Q: What does r2SCAN meta-GGA give for TiO2-II in Pbcn?
A: The Ti RMS displacement per axis at 298 K is 0.067 Å and the O RMS displacement per axis at 298 K is 0.071 Å.

Task: estimate the r2SCAN meta-GGA result for TlPdEr in P-62m.
Answer: pressure coefficient of the highest-frequency mode 2.7 cm-1/GPa, Gruneisen parameter of the highest phonon mode 1.80, smallest Gruneisen parameter of phonon modes at 50 cm-1 and above 1.3 and bulk modulus (K) 94 GPa